a-Se0.72Ge0.17Sb0.11
functional: r2SCAN with HSE06's shift
remark: a learned potential made the glass
refractive index at 1550 nm: 2.678

a-Sn0.49Zn0.37W0.14Ox
functional: r2SCAN with HSE06's shift
remark: a learned potential made the glass
calculated Eg (Tauc): 3.04 eV
refractive index at 633 nm: 2.049